Calculated properties

| compound | symmetry | system | method | remark | result |
|---|---|---|---|---|---|
| PbZrSr2O6 | P4mm, tetragonal | - | SCAN | doubtful: it includes the strain energy of another functional's geometry | enthalpy of formation -2.74 eV/atom |
| SnTi2Ba3O9 | Amm2, orthorhombic | ε_[001] = +0.8%, uniaxial | GGA-PBE | - | average electron effective mass 2.58 m₀ |